First-principles data

r2SCAN+rVV10 run on BPSG dielectric containing three boron and two phosphorus atoms per 14 silicon atoms (represented by Si28B6P4O75), reaction P=O + H2O → P(OH)-OH of one molecule with one P=O bond, one reacting P=O bond (1.46 Å, chosen for a low TS), attacked P center bonded to 4 O in all, the bond's O to 1 P (remark: this method missed its lab check on reaction energies; the glass is a bond-switching model; other bonds change too) finished: reaction free energy (25 °C, 1 bar of each gas) = 0.52 eV, reaction free energy (400 °C, 1 bar of each gas) = 1.19 eV, reaction free energy (900 °C, 1 bar of each gas) = 2.06 eV
HSE06-D3(BJ)//r2SCAN+rVV10 run on amorphous SiO2 film surface with an areal OH density of 4.1/nm², tetrakis(dimethylamido)hafnium adsorbed on a full inhibitor layer of HCOOH (bound by HCOOH + OH* → CHO2* + H2O; 4.1 per nm²), 1.45 nm² of surface per supercell (remark: not checked against measurements; one patch of a glass that a learned potential made; the slab has a lower form) finished: E_ads of the molecule (negative = bound) = -0.82 eV
r2SCAN+rVV10 run on a 2-atom Cu cluster on bare InP(110), lowest form found, unreacted with the surface (remark: this method missed its lab check; rests on an intact structure that is metastable against reacting with the surface) finished: formation energy per atom relative to the bulk metal = 0.94 eV, Eb/n relative to isolated gas-phase atoms (positive = bound) = 3.20 eV
harmonic transition-state theory on RPBE//rev-vdW-DF2 run on CH3CC* → CH2CC* + H* on the Sc/Si-terminated ScSi(010) surface (lattice constants c < a < b) finished: log10 of the forward rate coefficient in s⁻¹ at 200 °C = 2.9, log10 of the forward rate coefficient in s⁻¹ at 300 °C = 4.5, log10 of the forward rate coefficient in s⁻¹ at 400 °C = 5.6, lg(k_rev/s⁻¹) at 300 °C, site-normalised, unit coverages = 4.1